| Crystal | Space group | System | Theory | Remark | Result |
|---|---|---|---|---|---|
| TaMoSe4 | Cm | sheet, 1 layer | DFT-PBE | doubtful: it includes the strain energy of another functional's geometry | formation enthalpy -0.73 eV/atom |
| Al3GaAs4 | P-43m | - | PET-OMAD-S (machine-learned potential) | - | volume 22.9 Å^3/atom |